LiScBr4 (#65); LDA (VWN); direction-averaged hole mass mh (harmonic mean): 1.239 m₀
Zn3SiGe2N6 (#12); PBEsol (remark: doubtful); direction-averaged hole mass mh (harmonic mean): 0.647 m₀
ordered Sn0.5Ge0.5N (#46), -2.25% (001) biaxial strain, out-of-plane dimension fixed; r2SCAN; direction-averaged hole mass mh (harmonic mean): 0.527 m₀; E_strained − E_unstrained: 13.53 meV atom⁻¹; average in-plane stress (σxx + σyy)/2 (tensile > 0): -6.879 GPa
Ga4Te2SeS (#156); r2SCAN+D3(BJ); direction-averaged hole mass mh (harmonic mean): 0.291 m₀
NbVO5 (#8), biaxially strained by +1.6% in the (001) plane; LDA; direction-averaged hole mass mh (harmonic mean): 2.089 m₀
Pb2ZrSnO6 (#8), +2.4% (001) biaxial strain, out-of-plane dimension fixed; PBEsol (remark: doubtful); direction-averaged hole mass mh (harmonic mean): 1.498 m₀
In2GaP3 (#44), -0.8% [010] uniaxial strain; PBEsol; direction-averaged hole mass mh (harmonic mean): 0.150 m₀; E_strained − E_unstrained: 0.509 meV atom⁻¹; uniaxial stress (tension positive): -0.834 GPa
YSc2InN4 (#25), biaxially strained by -1% in the (001) plane; r2SCAN; direction-averaged hole mass mh (harmonic mean): 0.464 m₀; E_strained − E_unstrained: 3.566 meV atom⁻¹; average in-plane stress (σxx + σyy)/2 (tensile > 0): -4.287 GPa
AlInGa2O6 (#164), biaxially strained by +0.5% in the (0001) plane; PBEsol (remark: doubtful); direction-averaged hole mass mh (harmonic mean): 1.866 m₀
SnGe3O8 (Immm); PBE; direction-averaged hole mass mh (harmonic mean): 1.375 m₀
tetragonal zirconium oxysulfide, biaxially strained by +1.5% in the (001) plane; PBE; direction-averaged hole mass mh (harmonic mean): 0.469 m₀; E_strained − E_unstrained: 5.732 meV atom⁻¹; average in-plane stress (σxx + σyy)/2 (tensile > 0): 4.436 GPa
Nb2O5 (Pmmn); PBE; direction-averaged hole mass mh (harmonic mean): 2.143 m₀
ZrGeSi2O8 (#44); r2SCAN; direction-averaged hole mass mh (harmonic mean): 1.610 m₀
ordered AlSe0.75S0.25 (#156), biaxially strained by +1.5% in the (0001) plane; revPBE+D3(BJ); direction-averaged hole mass mh (harmonic mean): 0.414 m₀; E_strained − E_unstrained: 3.474 meV atom⁻¹; average in-plane stress (σxx + σyy)/2 (tensile > 0): 1.733 GPa
ordered MoS1.5Se0.5 (#164), +3% (0001) biaxial strain, out-of-plane dimension fixed; LDA; direction-averaged hole mass mh (harmonic mean): 0.678 m₀; E_strained − E_unstrained: 26.97 meV atom⁻¹; average in-plane stress (σxx + σyy)/2 (tensile > 0): 7.590 GPa
titanium dioxide(B) (#12), +3.6% [001] uniaxial strain; GFN1-xTB (tight binding) (remark: doubtful); direction-averaged hole mass mh (harmonic mean): 3.446 m₀ [observed: unstrained TiO2 (anatase, I41/amd): hole mass 0.8 m_e (298 K)]
Na3PAs2I2 (Fmm2); PBEsol (remark: doubtful); direction-averaged hole mass mh (harmonic mean): 0.830 m₀
Li2GaBO4 (#12); LDA (remark: doubtful); direction-averaged hole mass mh (harmonic mean): 2.496 m₀
zirconium disulfide (#29), -1.5% [100] uniaxial strain; rev-vdW-DF2; direction-averaged hole mass mh (harmonic mean): 0.421 m₀
Al6MoO12 (#148); PBEsol (remark: doubtful); direction-averaged hole mass mh (harmonic mean): 0.991 m₀
ordered Li3P0.5As0.5 (#187), +4.5% (10-10) biaxial strain, out-of-plane dimension fixed; SCAN; direction-averaged hole mass mh (harmonic mean): 0.497 m₀; E_strained − E_unstrained: 17.65 meV atom⁻¹; average in-plane stress (σxx + σyy)/2 (tensile > 0): 3.727 GPa
ordered AlP0.5As0.5 (#160); LDA; direction-averaged hole mass mh (harmonic mean): 0.289 m₀
HgPNI2 (#38), at 4 GPa; optB88-vdW; direction-averaged hole mass mh (harmonic mean): 0.723 m₀
Al3B3N5As (#38); LDA (remark: doubtful); direction-averaged hole mass mh (harmonic mean): 1.107 m₀
BaSrCaMgSn2O8 (#156); PBE (remark: doubtful); direction-averaged hole mass mh (harmonic mean): 1.834 m₀
CsCl-type potassium iodide, biaxially strained by +2.4% in the (110) plane; PBE; direction-averaged hole mass mh (harmonic mean): 0.913 m₀; E_strained − E_unstrained: 2.616 meV atom⁻¹; average in-plane stress (σxx + σyy)/2 (tensile > 0): 0.406 GPa
rock-salt lithium iodide; PBE; direction-averaged hole mass mh (harmonic mean): 0.816 m₀
MgZr2O5 (#63); PBEsol (remark: doubtful); direction-averaged hole mass mh (harmonic mean): 1.176 m₀
LaLuAl2O6 (R32), +1% biaxial strain in the (0001) plane; PBE+D3(BJ); direction-averaged hole mass mh (harmonic mean): 0.936 m₀
ordered In0.5Al0.5N (#156), biaxially strained by +1% in the (0001) plane; LAK; direction-averaged hole mass mh (harmonic mean): 0.550 m₀; E_strained − E_unstrained: 2.524 meV atom⁻¹; average in-plane stress (σxx + σyy)/2 (tensile > 0): 3.039 GPa
HfSnSe4 (P-3m1); optB88-vdW; direction-averaged hole mass mh (harmonic mean): 0.612 m₀
PbFCl-type SrFCl, -1.5% [100] uniaxial strain; LDA; direction-averaged hole mass mh (harmonic mean): 1.384 m₀